- HfCrAu6 (space group P4/mmm, no. 123): PBEsol (remark: not the ground state) ΔE_f -0.09 eV/atom
- CrAg3Te4 (space group Ima2, no. 46): r2SCAN ΔE_f -0.06 eV/atom
- NiO2 (nickel(IV) oxide) (space group I4_1/amd, no. 141): HSE06 (remark: doubtful: it includes the strain energy of another functional's geometry) ΔE_f -0.36 eV/atom
- Sr5Bi2OSe (space group P4/mmm, no. 123): r²SCAN+rVV10 ΔE_f -1.84 eV/atom
- Ir3NiSi2 (space group Fmmm, no. 69): vdW-DF-cx (remark: doubtful: it includes the strain energy of another functional's geometry) ΔE_f -0.38 eV/atom
- In6Te2Se3S (space group P3m1, no. 156): rev-vdW-DF2 ΔE_f -0.42 eV/atom
- Y3Zn4Al2 (space group C2/m, no. 12): r²SCAN+SOC (remark: doubtful: it includes the strain energy of another functional's geometry) ΔE_f -0.50 eV/atom
- NaHgPbSb (space group F-43m, no. 216): MACE-MPA-0 (machine-learned potential) ΔE_f -0.17 eV/atom
- USi2 (uranium disilicide) (space group P6/mmm, no. 191): PET-OMat-S (machine-learned potential) (remark: doubtful: it relaxed to a cell whose proportions differ from the given one's by over 8%) ΔE_f -0.21 eV/atom; vs experimental value: USi2 (phase not stated): formation enthalpy -30.6 kcal/mol, or -0.442 eV/atom (298 K)
- KLaI4 (space group P4/mmm, no. 123): BEEF-vdW ΔE_f -1.69 eV/atom
- CaCuO2 (space group Cmmm, no. 65): PBEsol ΔE_f -1.79 eV/atom
- Sn2Zr2S7Se (space group P3m1, no. 156): LDA (remark: doubtful: it includes the strain energy of another functional's geometry) ΔE_f -1.05 eV/atom